Calculated properties

- fourth transition state in the aqueous cleavage of the Zr-O bond of Zr(OH)3-OSi(OH)3 (a cluster model of a silicate of Zr) by H2O2 (keeping its O-O bond), 3 further explicit waters, etchant at 1 mol/L, a path on which the metal first binds the new group; at this point: 2 H transfers: ωB97M-V/SMD//B3LYP-D4 Wiberg bond order between the central Zr and the leaving O 0.30, IAO atomic charge at the Zr centre 1.71 e, IAO atomic charge on the departing O atom -0.91 e